Ru (ruthenium) (space group P6$_{3}$/mmc), W_Ru-C_i pair, 96-site cell, d$_{pair}$ = 4.54 Å, 1 host neighbor in common, CN(C–Ru) = 6
functional: r²SCAN
relaxation volume change ΔV$_{rel}$ on pairing: 0.0 Å^3
maximum displacement d$_{max}$ of the host atoms: 0.12 angstrom
Bader charge on W: 0.88 e
shortest W-Ru interatomic distance: 2.60 angstrom
distance of the tungsten atom from its nominal lattice position: 0.04 angstrom
Bader charge on C: -0.84 e